| Formula | Space group | Method | Result |
|---|---|---|---|
| rhombohedral rubidium sodium cerium fluoride RbNa2CeF6 | R3 | r2SCAN+U | computed minimum vertical gap between the valence and conduction bands 2.24 eV |
| NbAu3 | P4/mmm | r2SCAN meta-GGA | shear modulus of elasticity 40.3 GPa; Young's modulus of elasticity 112 GPa; Poisson's ratio (μ) 0.39; theoretical density 16.2 g/cm³; bulk modulus 166 GPa; universal anisotropy 0.31 |